Calculated properties

| compound | space group | system | method | lowest optical phonon at the zone centre (negative if imaginary) [cm⁻¹] |
|---|---|---|---|---|
| CdZn3S4 | P-4m2 | at the lattice parameters of CdZn3Se4 | DFT-r2SCAN | 58.54 |